Calculated properties

With optPBE-vdW, we obtain for In2Ga6As5Sb3 [P3m1] a calculated gap between filled and empty levels of 0.000 eV. With r²SCAN, we obtain for an iron substitutional on zinc (FeZn) in Hg2Zn2Se3Te [P-4m2] (1/8 substitution) a calculated gap between filled and empty levels of 0.000 eV. Calculations on Mn2CoAl [F-43m] with PBEsol+U (remark: doubtful: the moment doesn't fit the electron count, so bands are partly filled on this k-mesh) yield a calculated gap between filled and empty levels of 0.000 eV. Calculations on an iodine substitutional on sulfur (IS) (next to 1 Hf and 2 Sn) in HfSn3S2Se6 [Pm] (1/4 substitution) with rev-vdW-DF2 yield a calculated gap between filled and empty levels of 0.000 eV. Calculations on a fluorine substitutional on oxygen (FO) (6-fold site) in Na4NpO5 [I4/m] (1/15 substitution) with DD-RSH-CAM yield a calculated gap between filled and empty levels of 0.000 eV, a net spin moment of the cell of 4 μB and a largest spin moment on one atom of 1.856 μB. Calculations on a tin substitutional on arsenic (SnAs) (next to 4 Ga) in InGaAsSb [P-4m2] (1/8 substitution) with HSE yield a calculated gap between filled and empty levels of 0.000 eV. With PBEsol+D3(BJ), we obtain for InGa7Te3Se5 [P3m1] a calculated gap between filled and empty levels of 0.130 eV and a calculated widest gap near the Fermi level of 0.236 eV. With B1WC, we obtain for a neutral cadmium monovacancy (VCd) in K4CdBi2 [R-3m] (supercell size: 28 atoms) a calculated gap between filled and empty levels of 0.661 eV, a net spin moment of the cell of 0.002 μB and a largest spin moment on one atom of 0.000 μB. Calculations on N substituting for O (site 4 of 4) in UCu2P2O10 [C2/m] (1 in 20) with HSE yield a calculated gap between filled and empty levels of 2.714 eV, a net spin moment of the cell of 1 μB and a largest spin moment on one atom of 0.779 μB. Calculations on Sr substituting for Ba in Ba3Ru4Ga4 [I-43m] (16.7% Sr) with HSE yield a calculated gap between filled and empty levels of 0.000 eV. With HSE, we obtain for a mercury substitutional on boron (HgB) (site 3 of 5) in GaB5P6 [P1] (1/10 substitution) a calculated gap between filled and empty levels of 0.000 eV. Calculations on Al substituting for In (next to 1 N) in In4NPAs2 [Pmm2] (1 in 16) with HSEsol yield a calculated gap between filled and empty levels of 0.000 eV. Calculations on a gold substitutional on tin (AuSn) in 4H-SnS2 (1/18 substitution) with HSE yield a calculated gap between filled and empty levels of 0.979 eV, a net spin moment of the cell of 1 μB and a largest spin moment on one atom of 0.264 μB. Calculations on an antimony substitutional on sulfur (SbS) (site 2 of 3) in In2S3 [P1] (1/21 substitution) with HSE06+D3(BJ) yield a calculated gap between filled and empty levels of 0.745 eV, a net spin moment of the cell of 1 μB and a largest spin moment on one atom of 0.311 μB. Calculations on a germanium substitutional on gallium (GeGa) (site 3 of 7) in Ga7P3As2Sb2 [Cm] (with 14.3% germanium) with DFT-LDA yield a calculated gap between filled and empty levels of 0.000 eV. With r2SCAN0, we obtain for a ruthenium substitutional on silicon (RuSi) in ilmenite-type ZnSiO3 [R-3] (1/8 substitution) a calculated gap between filled and empty levels of 3.575 eV, a net spin moment of the cell of 2 μB and a largest spin moment on one atom of 1.374 μB. Calculations on a rhodium substitutional on tin (RhSn) in chalcopyrite CdSnAs2 [I-42d] (1/8 substitution) with vdW-DF yield a calculated gap between filled and empty levels of 0.000 eV. With HSE03, we obtain for a titanium substitutional on lutetium (TiLu) in Lu2Sn2O7 [Fd-3m] (1/8 substitution) a calculated gap between filled and empty levels of 2.183 eV, a net spin moment of the cell of 1 μB and a largest spin moment on one atom of 0.783 μB. With BEEF-vdW, we obtain for a niobium substitutional on zinc (NbZn) in chalcopyrite ZnSiAs2 (1/10 substitution) a calculated gap between filled and empty levels of 0.000 eV. Calculations on Zn substituting for In (site 2 of 2) in RbScIn2Cl6 [R3] (1 in 6) with HSE yield a calculated gap between filled and empty levels of 1.144 eV, a net spin moment of the cell of 1 μB and a largest spin moment on one atom of 0.406 μB. Calculations on a neutral nitrogen-on-phosphorus antisite defect (NP) (site 2 of 3) in In6NP3As2 [Cm] (supercell size: 36 atoms) with HSE yield a calculated gap between filled and empty levels of 0.017 eV. With DFT-LDA, we obtain for Cd substituting for In in In2MnZr2S6 [C2/m] (1 in 6) (remark: not the ground state; doubtful: the moment doesn't fit the electron count, so bands are partly filled on this k-mesh) a calculated gap between filled and empty levels of 0.000 eV. With HSE, we obtain for a neutral nitrogen monovacancy (VN) (next to 2 Al and 2 B) in AlBN2 [P-4m2] (supercell size: 32 atoms) a calculated gap between filled and empty levels of 0.000 eV. With AM05, we obtain for a niobium substitutional on hafnium (NbHf) in KCuHfS3 [Cmcm] (1/6 substitution) a calculated gap between filled and empty levels of 0.000 eV.